Simulation summary

- HfSnO4 (space group Cmmm, no. 65), (0 1 0) face, 3.4-Å-thick slab: MACE-MPA-0 (machine-learned potential) E_surf 1.6 J m-2
- zinc-blende indium nitride, (1 1 0) face, 3.5-Å-thick slab: DFT (PBEsol) E_surf 1.2 J m-2
- rutile nickel fluoride (space group P4_2/mnm, no. 136), (0 0 1) face, 4.6-Å-thick slab: DFT (PBEsol) (remark: doubtful) E_surf 0.8 J m-2
- Al4N3F3 (space group C2, no. 5), (1 0 0) face, 4.1-Å-thick slab: DFT (PBEsol) E_surf 1.9 J m-2